Computed values

crystal & space group & case & functional & remark & result \\
\hline
Al₃Ru₂ & I4/mmm & ruthenium-on-aluminum-site plus aluminum monovacancy pair & r²SCAN & not checked against measurements; its lowest form is Ru vacancy plus 2 × Ru on Al's site; a lower path may exist; uses lower magnetic states in which it wasn't relaxed & migration volume along c 6.2 Å^3; Vineyard attempt frequency along c 340 THz; absolute value of the imaginary vibrational frequency at the transition state for the jump along the c axis 5.1 THz \\
pentatitanium trisilicide (Ti₅Si₃) & P6₃/mcm & Si self-interstitial & r²SCAN & not checked against measurements; uses lower magnetic states in which it wasn't relaxed & migration volume along c 3.8 Å^3; Vineyard attempt frequency along c 320 THz; absolute value of the imaginary vibrational frequency at the transition state for the jump along the c axis 6.9 THz \\
Al₃Pt₂ & P3̄m1 & V_Pt–V_Al complex & r²SCAN & not checked against measurements; a lower path may exist & migration volume in the basal plane -6.1 Å^3; Vineyard prefactor of the jump rate, basal-plane hop 950 THz; magnitude of the imaginary frequency at the saddle point for basal-plane migration 2.2 THz \\
hafnium disilicide (HfSi₂) & Cmcm & Si self-interstitial & r²SCAN & not checked against measurements & migration volume ΔV_m along [010] 3.2 Å^3; harmonic transition state theory (hTST) attempt frequency for jumps along b 18 THz; unstable-mode frequency (magnitude) at the saddle point for diffusion along the b axis 3.7 THz \\
pentatungsten trisilicide (W₅Si₃) & I4/mcm & Si vacancy & r²SCAN & not checked against measurements & migration volume along c 3.2 Å^3; Vineyard attempt frequency along c 3.0 THz; absolute value of the imaginary vibrational frequency at the transition state for the jump along the c axis 5.8 THz \\
AlCu₃ & Pmmn & Al vacancy, with the a axis shorter than b & r²SCAN & not checked against measurements; its lowest form is Cu vacancy plus Cu on Al's site & migration volume ΔV_m along [010] 2.8 Å^3; harmonic transition state theory (hTST) attempt frequency for jumps along b 5.1 THz; unstable-mode frequency (magnitude) at the saddle point for diffusion along the b axis 2.5 THz \\
Os2Al3 & I4/mmm & Os-Al divacancy & r²SCAN & not checked against measurements; a lower path may exist; uses lower magnetic states in which it wasn't relaxed & migration volume in the basal plane 7.3 Å^3; magnitude of the imaginary frequency at the saddle point for basal-plane migration 2.7 THz \\
WAl₅ & P6₃22 & V_Al–V_W complex & r²SCAN & not checked against measurements; a lower path may exist; uses lower magnetic states in which it wasn't relaxed & migration volume in the basal plane 4.3 Å^3; Vineyard prefactor of the jump rate, basal-plane hop 250 THz; magnitude of the imaginary frequency at the saddle point for basal-plane migration 2.4 THz \\
diplatinum silicide (Pt₂Si) & I4/mmm & Pt self-interstitial & r²SCAN & not checked against measurements & migration volume along c 5.0 Å^3; Vineyard attempt frequency along c 3.5 THz; absolute value of the imaginary vibrational frequency at the transition state for the jump along the c axis 0.9 THz \\
Ru₂Si & Pnma & ruthenium-on-silicon-site plus silicon monovacancy pair & r²SCAN & not checked against measurements; its lowest form is Ru vacancy plus 2 × Ru on Si's site; a lower path may exist & migration volume ΔV_m along [010] 5.5 Å^3; harmonic transition state theory (hTST) attempt frequency for jumps along b 220 THz; unstable-mode frequency (magnitude) at the saddle point for diffusion along the b axis 6.0 THz \\
Rh₂Si & Pnma & V_Rh–V_Si complex & r²SCAN & not checked against measurements; a lower path may exist & migration volume along c -0.6 Å^3; Vineyard attempt frequency along c 85 THz; absolute value of the imaginary vibrational frequency at the transition state for the jump along the c axis 3.4 THz \\
AlOs & Pm3̄m & osmium-on-aluminum-site plus aluminum monovacancy pair & r²SCAN & not checked against measurements; its lowest form is Os vacancy plus 2 × Os on Al's site; a lower path may exist; uses lower magnetic states in which it wasn't relaxed & migration volume ΔV_m 1.6 Å^3; ν_0 (Vineyard) 37 THz; modulus of the transition state's imaginary vibrational frequency 2.5 THz \\
TiSi2 & Fddd & interstitial Ti, with a the shortest axis and c the longest & r²SCAN & not checked against measurements & migration volume ΔV_m along [010] 3.3 Å^3; harmonic transition state theory (hTST) attempt frequency for jumps along b 52 THz; unstable-mode frequency (magnitude) at the saddle point for diffusion along the b axis 2.6 THz \\
HfSi & Pnma & Si vacancy & r²SCAN & not checked against measurements & migration volume along c 11.0 Å^3; Vineyard attempt frequency along c 9.3 THz; absolute value of the imaginary vibrational frequency at the transition state for the jump along the c axis 4.1 THz \\
ScAl₂ & Fd3̄m & V_Al–V_Sc complex & r²SCAN & not checked against measurements & migration volume ΔV_m 1.8 Å^3; ν_0 (Vineyard) 5.6 THz; modulus of the transition state's imaginary vibrational frequency 2.3 THz \\
AlZr & Cmcm & Zr self-interstitial & r²SCAN & not checked against measurements; its lowest form is Zr on Al's site plus Al interstitial & migration volume ΔV_m along [010] -2.2 Å^3; harmonic transition state theory (hTST) attempt frequency for jumps along b 20 THz; unstable-mode frequency (magnitude) at the saddle point for diffusion along the b axis 1.4 THz \\